Calculated properties

Task: estimate the DFT (PBEsol) result for orthorhombic MoW₂O₉ (Cmmm) ((001) biaxial strain, ε = -1%).
Answer: maximum distance from O to its first-shell neighbors 1.904 Å and (001) out-of-plane strain 0.118 %

Q: What does DFT (PBE) give for Sr2RuSnO6 (C2/m) (-1% biaxial strain in the (100) plane)?
A: The maximum distance from O to its first-shell neighbors is 2.095 Å and the (100) out-of-plane strain is 0.776 %.

Task: estimate the DFT (LDA) result for YLiS2O8 (Amm2) (at 5 GPa).
Answer: maximum distance from O to its first-shell neighbors 1.495 Å and volume change -5.180 %

Q: What does DFT (PBE) give for orthorhombic TaTiLaO₆ (Pna2₁)?
A: The maximum distance from O to its first-shell neighbors is 2.168 Å.

Task: estimate the DFT (PBE) result for orthorhombic GeSiO₄ (Cmmm) ((001) biaxial strain, ε = +0.75%).
Answer: maximum distance from O to its first-shell neighbors 1.973 Å and (001) out-of-plane strain -0.416 %

Task: estimate the DFT (PBE) result for brookite titanium dioxide.
Answer: maximum distance from O to its first-shell neighbors 2.095 Å

Task: estimate the DFT (PBE) result for GeSi2O6 (C2) (+1.5% uniaxial strain along [010]).
Answer: maximum distance from O to its first-shell neighbors 1.755 Å and avg. transverse strain εT -0.202 %

Q: What does DFT (PBE) give for orthorhombic HfZrO₄ (HZO) (Pmmn) ((001) biaxial strain, ε = +0.8%)?
A: The maximum distance from O to its first-shell neighbors is 2.084 Å and the (001) out-of-plane strain is -0.315 %.

Q: What does rev-vdW-DF2 give for orthorhombic W₂O₃S₃ (Cmm2) (at 4 GPa)?
A: The maximum distance from O to its first-shell neighbors is 1.886 Å and the volume change is -15.27 %.

Task: estimate the DFT (r2SCAN) result for monoclinic TiZr₂GeO₈ (Cm) (at 15 GPa).
Answer: maximum distance from O to its first-shell neighbors 2.128 Å and volume change -8.014 %

Q: What does DFT (PBEsol) give for Ba2In2O5 (Ima2) (-2.25% uniaxial strain along [100])?
A: The maximum distance from O to its first-shell neighbors is 2.171 Å and the avg. transverse strain εT is 0.909 %.

Task: estimate the DFT (PBEsol) result for orthorhombic SnSi₂O₆ (C222).
Answer: maximum distance from O to its first-shell neighbors 1.622 Å

Q: What does rev-vdW-DF2 give for WO2Br2 (Pmma) (-1% uniaxial strain along [100])?
A: The maximum distance from O to its first-shell neighbors is 1.885 Å and the avg. transverse strain εT is 0.230 %.

Q: What does DFT (PBEsol) give for orthorhombic NbLaSr₂O₆ (Pmm2) ((001) biaxial strain, ε = +3%)?
A: The maximum distance from O to its first-shell neighbors is 2.380 Å and the (001) out-of-plane strain is -4.438 %.

Task: estimate the DFT (PBEsol) result for Li4TiO4 (Cmcm).
Answer: maximum distance from O to its first-shell neighbors 2.141 Å

Task: estimate the DFT (PBE) result for orthorhombic ZrNb₂O₆ (Immm) ((001) biaxial strain, ε = -2.25%).
Answer: maximum distance from O to its first-shell neighbors 2.544 Å and (001) out-of-plane strain 2.331 %

Q: What does DFT (PBE) give for orthorhombic SnSiO₄ (F222) ((001) biaxial strain, ε = -2%)?
A: The maximum distance from O to its first-shell neighbors is 1.970 Å and the (001) out-of-plane strain is 2.791 %.

Task: estimate the DFT (PBE) result for W3MoO12 (Pmm2) (-2.4% uniaxial strain along [010]).
Answer: maximum distance from O to its first-shell neighbors 1.906 Å and avg. transverse strain εT 0.949 %

Q: What does rev-vdW-DF2 give for monoclinic Ni₃GeO₄ (Cm) (-1% uniaxial deformation along [001])?
A: The maximum distance from O to its first-shell neighbors is 2.367 Å and the avg. transverse strain εT is 0.349 %.

Task: estimate the DFT (PBE) result for ferberite (FeWO4) (P2/c) (+0.8% uniaxial strain along [001]).
Answer: maximum distance from O to its first-shell neighbors 2.132 Å and avg. transverse strain εT -0.232 %

Q: What does DFT (PBEsol) give for orthorhombic perovskite potassium niobate ((100) biaxial strain, ε = -2.25%)?
A: The maximum distance from O to its first-shell neighbors is 2.004 Å and the (100) out-of-plane strain is 1.076 %.

Q: What does DFT (PBE) give for orthorhombic Zn₃Ca₂O₅ (Immm) (at 4 GPa)?
A: The maximum distance from O to its first-shell neighbors is 2.091 Å and the volume change is -3.449 %.

Q: What does DFT (r2SCAN) give for triclinic WNb₂TaO₈ (P1̄) (-2% uniaxial deformation along [010])?
A: The maximum distance from O to its first-shell neighbors is 2.098 Å and the avg. transverse strain εT is 0.517 %.

Task: estimate the PBE+D3(BJ) result for monoclinic AgH₄GaO₄ (P2/m) (at 2 GPa).
Answer: maximum distance from O to its first-shell neighbors 0.979 Å and volume change -4.838 %

Task: estimate the DFT (r2SCAN) result for orthorhombic NbTa₂TiO₈ (Immm) (at 6 GPa).
Answer: maximum distance from O to its first-shell neighbors 2.051 Å and volume change -2.291 %

Task: estimate the DFT (LDA) result for monoclinic NbTaV₂O₈ (C2/m) ((100) biaxial strain, ε = +1.5%).
Answer: maximum distance from O to its first-shell neighbors 2.007 Å and (100) out-of-plane strain -2.031 %

Q: What does DFT (PBE) give for monoclinic Ta₂YLaO₈ (C2) ((001) biaxial strain, ε = +1.5%)?
A: The maximum distance from O to its first-shell neighbors is 1.936 Å and the (001) out-of-plane strain is -1.330 %.

Q: What does DFT (PBEsol) give for monoclinic MnLi₂O₂F (Cc) ((001) biaxial strain, ε = +1%)?
A: The maximum distance from O to its first-shell neighbors is 2.285 Å and the (001) out-of-plane strain is -0.469 %.

Task: estimate the DFT (LDA) result for monoclinic Zn₅Mg₃O₈ (Pm) (-2% uniaxial deformation along [001]).
Answer: maximum distance from O to its first-shell neighbors 1.969 Å and avg. transverse strain εT 0.730 %

Task: estimate the DFT (PBE) result for TiRuIr2O8 (Cmm2) (+0.8% uniaxial strain along [010]).
Answer: maximum distance from O to its first-shell neighbors 2.047 Å and avg. transverse strain εT -0.147 %

Task: estimate the DFT (r2SCAN) result for orthorhombic ZrHf₂O₆ (Immm) (at 6 GPa).
Answer: maximum distance from O to its first-shell neighbors 2.186 Å and volume change -2.095 %

Q: What does DFT (PBEsol) give for triclinic TiGeSi₂N₄O₂ (P1)?
A: The maximum distance from O to its first-shell neighbors is 1.797 Å.